First-principles data

PBEsol predicts that Hg3S2Se in R3, no. 146 has a V/N of 26.7 Å³/atom.

LDA predicts that Sc2InAl3Mg3O12 in Cm, no. 8 has an electron effective mass m* of 0.42 mₑ.

LDA predicts that CuPt-ordered InGaSb2 in R3m, no. 160 has a frequency of the lowest Γ-point optical mode (negative values denote imaginary frequencies) of 36.19 1/cm.

PBE gives barium aluminum tantalate in Fm-3m, no. 225 (remark: doubtful) a hole eff. mass (directional harmonic avg.) of 1.273 mₑ.

rVV10 gives NbS2 in R3m (at 8 GPa) a near-Fermi-level density of states (DOS, window half-width ≈ 0.2 eV) of 0.804 states/eV per atom and an average Fermi velocity of 2.766 10⁵ m/s.

SevenNet-l3i5 (machine-learned potential) gives SrBaZr2O6 in Pmm2, no. 25 a V/N of 15.1 Å³/atom.

rev-vdW-DF2 predicts that CdGe2SiTe5 in P3m1 has a V/N of 27.1 Å³/atom.

r²SCAN predicts that cubic ferric fluoride in Pm-3m, no. 221 (under biaxial strain of +1.6% in the (001) plane, other dimensions fixed) has a max. atomic spin moment ms of 4.353 μB, an elastic strain energy of 5.765 meV per atom and a ⟨σ∥⟩ (tension positive) of 4.492 GPa. As measured, unstrained FeF3 (pyrochlore, Fd-3m) has an ordered moment of 3.32 μB (for Fe, neutron diffraction).